Simulation summary

When substitutional Mn on the Al site at the Σ7(321)[-111] symmetric tilt grain boundary in CsCl-type NiAl (solute coverage of 3.26 nm⁻²) is calculated with LDA + Landauer transport (remark: the same calculation in r2SCAN missed its lab check on pure metals' clean boundaries; the functionals differ widely on the added resistance; what a magnetic solute adds depends strongly on the functional; may not be converged), the change in specific resistance relative to the clean grain boundary is 0.085 fΩ m², the areal resistance is 0.778 fΩ m², the electron reflection coefficient R (mean) is 45.0 % and the Landauer conductance per unit area is 0.5778 ×10¹⁵ S/m².
When a Zn atom (bonded to 4 O; 3.89 Å from the defect) (the lower in coupling of 2 such) at an O vacancy with one H 4.2 Å away (charge -1; as H on metal; the missing O was bonded to 1 In and 3 Zn; the metals nearest to the vacant site are Ga at 1.5 Å, In at 1.8 Å, Zn at 2.5 Å, Zn at 2.6 Å and Zn at 3.3 Å) in amorphous In-Ga-Zn oxide (In:Ga:Zn = 1:1:4) is calculated with LAK on r2SCAN geometries (remark: such values missed their lab check; a learned potential made the glass; metals trap two of the electrons, and in HSE06 such forms are almost never as stable as charge +1), the zinc-67 quadrupolar coupling C_Q is -23.0 MHz.
We ran DFT-PBEsol on the O_i–Vac_Cu complex in copper dialuminide (I4/mcm) (remark: not checked against measurements) and found that its formation energy relative to the most stable O site in the extreme Cu-rich limit, where a native defect has zero formation energy is 1.24 eV, its formation energy relative to the most stable O site in the extreme Al-rich limit, where a native defect has zero formation energy is 0.35 eV and its formation energy above that of the most favorable O site, for chemical potentials at the middle of their allowed range is 0.79 eV.
When one chlorine atom introduced into the amorphous Mo2C structure (in one cell, at the highest saddle of the easiest endless path, with nearby atoms Mo 2.25, Mo 2.30, Mo 2.32, Mo 2.38, C 2.56, Mo 2.72, Mo 2.86 Å away, without zero-point energy) is calculated with DFT (r2SCAN) (remark: not checked against measurements; the glass itself settled at a site, which makes this unsure; a most stable site has a host atom moved to another place, and a lower one may have been missed; for H in metallic glasses such barriers are mostly above the measured ones; a learned potential made the glass), the E_a,diff is 2.83 eV.